Calculations on TlSbO₂ (C2/c, #15) with r2SCAN+rVV10 yield a density of states effective mass of holes of 2.0 mₑ, a Nv at 300 K of 7e+19 cm⁻³ and an E(VB) − E(VB−1) of 1.19 eV.